cubic Xe (Im-3m, #229) was studied in SevenNet-l3i5+D3(BJ) (machine-learned potential), where its energy relative to the fcc structure equals 8.24 meV/atom.